BEEF-vdW gives Pt3Pd [Pm-3m] (remark: doubtful) an average Fermi velocity of 2.636 10⁵ m/s.
r2SCAN+SOC predicts that AuPdIn$_2$ [Pm, #6] (remark: doubtful) has an average Fermi velocity of 7.945 10⁵ m/s.
HSE06 gives TaZr$_2$ [I4/mmm, #139] (remark: doubtful) an average Fermi velocity of 3.261 10⁵ m/s.
mBEEF predicts that B2 MnPd [Pm$\bar{3}$m, #221] (remark: not the ground state; doubtful) has an average Fermi velocity of 5.366 10⁵ m/s.